DFT results

Compound & Symmetry & Case & Functional & Remark & E$_{form}$ [eV/atom] \\
\hline
HfSnO$_3$ & R3m & starting from the R3c structure & hybrid DFT (HSE06) & doubtful: it includes the strain energy of another functional's geometry & -2.54 \\